Simulation summary

With MACE-MPA-0 (machine-learned potential), we obtain for V4Pd (Fmmm) (at 12 GPa) a bulk modulus of 246 GPa.
With PET-OMat-S (machine-learned potential), we obtain for Zr2HgAl (Amm2) a bulk modulus of 105 GPa.
Calculations on MgSc2Co (P4/mmm) with DFT (PBEsol) yield a bulk modulus of 66 GPa.
Calculations on MgHf2B6 (P6/mmm) with r2SCAN meta-GGA yield a bulk modulus of 225 GPa.
Calculations on OsAg2CuO4 (P2/m) with MACE-MPA-0 (machine-learned potential) (remark: doubtful: it relaxed to a cell whose proportions differ from the given one's by over 8%) yield a bulk modulus of 85 GPa.
With PET-MAD-S 1.6 (machine-learned potential), we obtain for ZrTiGe2Se2 (P4mm) a bulk modulus of 99 GPa.
Calculations on AcFeO6I (P312) with SevenNet-0 (machine-learned potential) yield a bulk modulus of 105 GPa.
Calculations on Fe3Cu (Pm-3m) with BEEF-vdW (remark: doubtful) yield a bulk modulus of 146 GPa.
With HSE06 hybrid DFT, we obtain for Bi3Sb2Se (Immm) a bulk modulus of 59 GPa.
Calculations on NiAlSn (F-43m) (keeping the NiAlGe lattice) with DFT (PBEsol) yield a bulk modulus of 226 GPa.
With DFT (PBEsol), we obtain for HfTi2GeO8 (Cmmm) a bulk modulus of 225 GPa.
Calculations on Mg2Y6N (Fm-3m) with DFT (PBEsol) yield a bulk modulus of 53 GPa.
Calculations on PuIn2 (Fd-3m) with DFT-LDA yield a bulk modulus of 72 GPa.
With PET-OMat-S (machine-learned potential), we obtain for Nb5W2 (I4/mmm) a bulk modulus of 200 GPa.
Calculations on OsTeSe (P2/m) with PET-OMat-S (machine-learned potential) yield a bulk modulus of 126 GPa.
Calculations on Mn4NiC2As (P-6m2) with r2SCAN meta-GGA yield a bulk modulus of 140 GPa.